Simulation summary

Compound; Case; Functional; Remark; Result
the reactant complex of the gas-phase protolysis MoCl5 + N2H4 → Mo(NH2NH)Cl4 + HCl; doublet; PBE0-D3(BJ)//ωB97X-D3(BJ); not checked against measurements; ΔH_298 with respect to the isolated reactants -119.7 kJ/mol
the reaction MoOF3* → MoF3* + O* on Mo(321); -; harmonic transition-state theory on rev-vdW-DF2; this method missed its lab check on barriers; "log10 of the forward rate constant in s⁻¹ at 200 °C 6.3; log10 of the forward rate constant in s⁻¹ at 300 °C 7.5; log10 of the forward rate constant in s⁻¹ at 400 °C 8.3; log10 of the reverse rate constant in s⁻¹ at 300 °C, per site at unit coverages 4.8"
the gas-phase silylation AlF3 + SiH2Cl2 → Al(SiHCl2)F2 + HF; -; transition-state theory with Eckart tunneling on ωB97M-V//ωB97X-D3(BJ); not checked against measurements; "log10 of the ratio of reaction rate to collision rate at 100 °C in the high-pressure limit -28.3; log10 of the ratio of reaction rate to collision rate at 200 °C in the high-pressure limit -23.2; log10 of the ratio of reaction rate to collision rate at 300 °C in the high-pressure limit -19.9; log10 of the ratio of reaction rate to collision rate at 400 °C in the high-pressure limit -17.5"
a-In–Ga–Zn–O with cation ratio In:Ga:Zn = 1:1:2; "O atom (bonded to 1 In, 1 Ga and 1 Zn; 3.76 Å from the defect) at an O vacancy holding two H (charge 0; as two H on metals; the missing O was bonded to 2 In and 2 Zn; nearest metals Zn at 2.1 Å, Zn at 2.2 Å, In at 2.2 Å, In at 2.5 Å and Zn at 3.5 Å)"; DFT (r2SCAN); "not checked against measurements; a learned potential made the glass; with the core hole its sign may differ"; "initial-state oxygen 1s core-electron binding energy minus its mean value in the film without defects -0.27 eV; initial-state O 1s core-level shift (CLS) from the same atom's binding energy in the pristine structure -0.09 eV"
reaction Ti(C6H6)2* → Ti(cyclo[CCHCHCHCHCH])(C6H6)* + H* on Si-terminated C54-TiSi2(111) precovered with 15.4 Si per nm²; surface cell area 1.82 nm²; r2SCAN+rVV10//rev-vdW-DF2; "the same calculation in rev-vdW-DF2 missed its lab check on clean surfaces' barriers; the barrier may be too high, as the path starts above the reactants' lowest state; the layer is metastable; the barrier may be too low, as DFT didn't follow the whole path; it binds differently on the clean surface; the clean surface's cell may differ in width"; transition-state energy relative to that on the clean surface, both referenced to the gas phase -0.35 eV
ZrO2 in the antipolar Pbca structure with a cation-site Ce doping level of 6.25%; Zr30Ce2O64 SQS supercell, one configuration, matched to the polar phase's (111) plane at -2% biaxial strain, own lowest-energy orientation; DFT (PBEsol); not checked against measurements; "pseudocubic lattice parameter, shortest axis 5.025 angstrom; middle pseudocubic lattice parameter 5.061 angstrom; longest pseudocubic lattice parameter 5.224 angstrom"
4H-SiC (space group P6₃mc) in which B replaces 6.25% of the C atoms (3.0×10²¹ cm⁻³); neutral dopants periodically arranged on quasi-cubic sites (4 Si neighbors, symmetry 3m), undoped lattice constants from r2SCAN, SOC omitted; TASK on r2SCAN geometries; "not checked against measurements; another form is close in energy, and other methods may prefer it; its carriers are neither clearly free nor bound"; "supercell magnetic moment per dopant atom 0.52 μ_B; site-projected magnetic moment of B 0.13 μ_B; magnetic moment on the atoms neighboring B 0.08 μ_B"
isolated Mn⁰–Br⁰ atom pair; lowest-energy state found, classical scattering from the repulsive branch, as a function of c.m. collision energy; scalar-relativistic PBE0; not checked against measurements; "transport cross-section σ_tr at E = 100 eV 3.86 Å²; transport cross-section σ_tr at E = 300 eV 2.38 Å²; transport cross-section σ_tr at E = 1000 eV 1.26 Å²; transport cross-section σ_tr at E = 3000 eV 0.623 Å²"